DFT results

With r²SCAN, we obtain for orthorhombic Al2W3O12 an elastic stiffness constant C44 of 52.5 GPa, an elastic stiffness constant C55 of 35.4 GPa and an elastic stiffness constant C66 of 31.7 GPa.

With r²SCAN+rVV10, we obtain for trigonal ZrMo2O8 [P-31c, #163] an elastic stiffness constant C11 of 93.0 GPa, an elastic stiffness constant C12 of 39.9 GPa, an elastic stiffness constant C13 of 21.6 GPa, an elastic stiffness constant C33 of 27.9 GPa, an elastic stiffness constant C44 of 14.6 GPa and an elastic stiffness constant C15 of -2.2 GPa.

Calculations on orthorhombic AgHgSI [P212121, #19] with r²SCAN+rVV10 yield an elastic stiffness constant C11 of 56.6 GPa, an elastic stiffness constant C12 of 21.4 GPa, an elastic stiffness constant C13 of 17.6 GPa, an elastic stiffness constant C22 of 36.8 GPa, an elastic stiffness constant C23 of 22.7 GPa and an elastic stiffness constant C33 of 33.8 GPa.

Calculations on Fe7(AsO4)6 [P-1] with r²SCAN+U yield an elastic stiffness constant C24 of 7.2 GPa, an elastic stiffness constant C25 of -7.1 GPa, an elastic stiffness constant C26 of -1.1 GPa, an elastic stiffness constant C34 of 2.9 GPa, an elastic stiffness constant C35 of -5.8 GPa and an elastic stiffness constant C36 of -2.6 GPa.

With r²SCAN, we obtain for monoclinic MnPd4Pt [P2/m, #10] an elastic stiffness constant C46 of 24.0 GPa.

With r²SCAN, we obtain for orthorhombic Sc2Te [Pnma, #62] an elastic stiffness constant C11 of 105 GPa, an elastic stiffness constant C12 of 53.9 GPa, an elastic stiffness constant C13 of 50.6 GPa, an elastic stiffness constant C22 of 113 GPa, an elastic stiffness constant C23 of 47.6 GPa and an elastic stiffness constant C33 of 132 GPa.

With r²SCAN, we obtain for tetragonal HfNb2In [P4/mmm, #123] (remark: elastically unstable) an elastic stiffness constant C11 of 148 GPa, an elastic stiffness constant C12 of 192 GPa, an elastic stiffness constant C13 of 91.5 GPa, an elastic stiffness constant C33 of 231 GPa, an elastic stiffness constant C44 of 66.0 GPa and an elastic stiffness constant C66 of 118 GPa.

With r²SCAN+rVV10, we obtain for triclinic C22H14N2 [P-1, #2] an elastic stiffness constant C11 of 25.6 GPa, an elastic stiffness constant C12 of 7.7 GPa, an elastic stiffness constant C13 of 22.5 GPa, an elastic stiffness constant C22 of 11.8 GPa, an elastic stiffness constant C23 of 2.9 GPa and an elastic stiffness constant C33 of 41.9 GPa.

Calculations on orthorhombic Sc2CoNi2 [Immm, #71] with r²SCAN yield an elastic stiffness constant C11 of 202 GPa, an elastic stiffness constant C12 of 111 GPa, an elastic stiffness constant C13 of 86.3 GPa, an elastic stiffness constant C22 of 197 GPa, an elastic stiffness constant C23 of 63.5 GPa and an elastic stiffness constant C33 of 171 GPa.

Calculations on orthorhombic CaYNi2Ge4 [Amm2, #38] with r²SCAN yield an elastic stiffness constant C44 of 43.3 GPa, an elastic stiffness constant C55 of 63.1 GPa and an elastic stiffness constant C66 of 46.6 GPa.

Calculations on orthorhombic La2Fe5Si4 [Fmmm, #69] with r²SCAN yield an elastic stiffness constant C44 of 86.2 GPa, an elastic stiffness constant C55 of 73.6 GPa and an elastic stiffness constant C66 of 57.9 GPa.

Calculations on monoclinic Gd2W2O9 [P21/c, #14] with r²SCAN yield an elastic stiffness constant C11 of 255 GPa, an elastic stiffness constant C12 of 99.1 GPa, an elastic stiffness constant C13 of 92.6 GPa, an elastic stiffness constant C22 of 213 GPa, an elastic stiffness constant C23 of 65.2 GPa and an elastic stiffness constant C33 of 221 GPa.

With r²SCAN, we obtain for GdRuC2 [Cmcm] an elastic stiffness constant C44 of 48.8 GPa, an elastic stiffness constant C55 of 145 GPa and an elastic stiffness constant C66 of 74.1 GPa.

With r²SCAN, we obtain for orthorhombic CsOsO3N [Pnma, #62] an elastic stiffness constant C11 of 28.7 GPa, an elastic stiffness constant C12 of 15.4 GPa, an elastic stiffness constant C13 of 8.2 GPa, an elastic stiffness constant C22 of 27.6 GPa, an elastic stiffness constant C23 of 11.0 GPa and an elastic stiffness constant C33 of 31.8 GPa.

Calculations on orthorhombic ZnPd2PtO6 [Cmmm, #65] with r²SCAN yield an elastic stiffness constant C11 of 329 GPa, an elastic stiffness constant C12 of 151 GPa, an elastic stiffness constant C13 of 137 GPa, an elastic stiffness constant C22 of 357 GPa, an elastic stiffness constant C23 of 144 GPa and an elastic stiffness constant C33 of 288 GPa.

With r²SCAN, we obtain for Y2Si [Cmcm] an elastic stiffness constant C11 of 141 GPa, an elastic stiffness constant C12 of 60.3 GPa, an elastic stiffness constant C13 of 33.5 GPa, an elastic stiffness constant C22 of 84.5 GPa, an elastic stiffness constant C23 of 33.9 GPa and an elastic stiffness constant C33 of 106 GPa.